Simulation summary

nickel dioxide [#62], gap: G0W0, wavelength: 365, period: 100, width: 30, height: 150 by Meep, on r2SCAN with the gap of G0W0 from r2SCAN => wire-grid extinction ratio at 365 nm 40.1 dB, wire-grid transmittance at 365 nm 63 %
CrTiVO6 [P42nm], double counting: following, bands: r2scan, kelvin: 600, wavelength: 633 by r2SCAN+DMFT at 600 K with no U on the anions, paramagnetic, at long wavelengths => long-wave refractive index by DMFT 2.84
Ga3Pd2Y [#191] by r²SCAN => net moment 0.00 μB per atom
orthorhombic vanadium pentoxide [#59] by a fit to the RPA's screening (on r2SCAN's bands) => inverse range of the screening 1.32 Å⁻¹
Mn3N [#182] by r²SCAN => bulk modulus 92 GPa
ZnNb3Hf [#99] by r²SCAN => energy of formation -0.08 eV per atom
TlAuLi [#194] by r²SCAN => net moment 0.00 μB per atom
Nb4InO5F [#123] by r²SCAN => bulk modulus 160 GPa